Computed values

Crystal & Case & Functional & Remark & Result \\
\hline
reaction Rh(CH2CHCHCH2)(Cp)* → Rh(CH2CHCCH2)(Cp)* + H* on Rh(111) precovered with 10.2 O per nm² & A = 1.57 nm² & harmonic transition-state theory on rev-vdW-DF2 & this method missed its lab check on clean surfaces' barriers; an adsorbate's ring lies on the surface, and has nearly left its metal; may be too fast, as any rise to the separated fragments isn't counted & log10 k_fwd (s⁻¹) at 200 °C 3.1; log10 k_fwd (s⁻¹) at 300 °C 5.1; log10 k_fwd (s⁻¹) at 400 °C 6.6 \\
the reaction MoH2Cp2* + O* → MoH2(Cp)* + cyclo[CH(O)CHCHCHCH]* on Mo(110) precovered with 6.8 O per nm² & 1.75 nm² cell & harmonic transition-state theory on rev-vdW-DF2 & this method missed its lab check on clean surfaces' barriers; an adsorbate's ring lies on the surface, and has nearly left its metal; the barrier may be far too high, as the path may not begin at the reactant's lowest pose; the barrier may be too low, as DFT didn't follow the whole path; DFT didn't follow the whole path; may be too fast, as any rise to the separated fragments isn't counted & log₁₀(k1/s⁻¹), forward step, per site with θ = 1 for each adsorbed reactant, T = 200 °C -5.8; log₁₀(k1/s⁻¹), forward step, per site with θ = 1 for each adsorbed reactant, T = 300 °C -2.6; log₁₀(k1/s⁻¹), forward step, per site with θ = 1 for each adsorbed reactant, T = 400 °C -0.3 \\
elementary step CH2CH(O)CCH* + O* → CHCCH(CH)O* + OH* on Ir(100) & - & harmonic transition-state theory on RPBE//rev-vdW-DF2 & - & log₁₀(k1/s⁻¹), forward step, per site with θ = 1 for each adsorbed reactant, T = 200 °C 2.6; log₁₀(k1/s⁻¹), forward step, per site with θ = 1 for each adsorbed reactant, T = 300 °C 4.5; log₁₀(k1/s⁻¹), forward step, per site with θ = 1 for each adsorbed reactant, T = 400 °C 5.8; log10 of the site-normalized backward rate constant in s⁻¹ at unit coverages, 300 °C 2.5 \\